Q: What does transition-state theory on r2SCAN+rVV10 give for MoCl5 adsorbed on a full inhibitor layer of (dimethylamino)trimethylsilane (bound by SiMe3(NMe2) → SiC3H9* + C2H6N*; 0.7 per nm²) on dehydrated surface of amorphous SiO2 bearing strained, exposed Si centers and 1.4 free OH groups per square nanometer (1.45 nm² cell, gas at 10 Pa) (remark: not checked against measurements; one patch of a glass that a learned potential made; the slab has a lower form; with estimated vibrations)?
A: The log10 of the equilibrium fractional coverage by the intact molecule at 400 °C, ignoring reactions is -6.9.